Computed values

[r²SCAN] tetragonal Ba-Mg-Ag-Sn compound BaMgAgSn2 (space group No. 119): wavelength (dip in reflectance) = 420 nm, reflectance (dip in reflectance) = 43 %
[r²SCAN] tetragonal strontium calcium rhodium arsenide Sr2CaRh4As3 (space group No. 115): wavelength (dip in reflectance) = 420 nm, reflectance (dip in reflectance) = 40 %
[r²SCAN] tetragonal Ir-Au-Ga compound Ir2AuGa2 (space group No. 127): wavelength (dip in reflectance) = 670 nm, reflectance (dip in reflectance) = 55 %
[r²SCAN] Mn2NiCuN (space group P4/mmm): wavelength (dip in reflectance) = 730 nm, reflectance (dip in reflectance) = 41 %